{"formula": "amorphous ternary oxide containing gallium and zinc in a mole ratio of 2 to 1", "case": "O atom (bonded to 1 Ga and 2 Zn; 3.68 Å from the defect) at interstitial H (charge +1; as a hydroxyl; nearest metals Ga at 2.3 Å, Zn at 2.6 Å, Zn at 2.6 Å, Ga at 3.0 Å and Zn at 3.3 Å)", "xc": "r²SCAN", "remark": "not checked against measurements; a learned potential made the glass; without the cell's charged background, about 0.2 eV higher per unit of positive charge; with the core hole its sign may differ", "initial-state O 1s core-level shift (CLS) from the mean O binding energy in the defect-free film [eV]": -0.13, "ΔEB(O 1s, initial state) with respect to the same site in the defect-free cell [eV]": -0.01}